DFT results

compound  system  functional  remark  initial-state contribution to the O 1s binding energy shift from the average over O atoms in the defect-free film [eV]  initial-state O 1s core-level binding energy shift relative to the same atom in the defect-free structure [eV]
InGaZnO4 with an amorphous structure  O atom (bonded to 2 In and 2 Zn; 3.32 Å from the defect) at interstitial H (charge -1; as a hydroxyl; nearest metals Ga at 2.5 Å, Ga at 2.5 Å, Ga at 2.8 Å, Ga at 2.9 Å and In at 3.0 Å)  DFT-r2SCAN  not checked against measurements; a learned potential made the glass; metals trap two of the electrons, and in HSE06 such forms are almost never as stable as charge +1; includes a lasting rearrangement of the glass; without the cell's charged background, about 0.2 eV higher per unit of positive charge; with the core hole its sign may differ  -0.03  -0.33